formula  space group  system  method  result
Nb$_{6}$MoPd  No. 65  pressure: 12 GPa  DFT (PBEsol)  density of states within about 0.2 eV of the Fermi level 0.763 states/eV per atom
In$_{2}$Al$_{2}$NAs$_{3}$  No. 25  uniaxial strain ε = -1% along [001]  r2SCAN meta-GGA  density of states within about 0.2 eV of the Fermi level 0.021 states/eV per atom; energy relative to the unstrained cell 0.443 meV/atom; uniaxial stress, positive in tension -0.615 GPa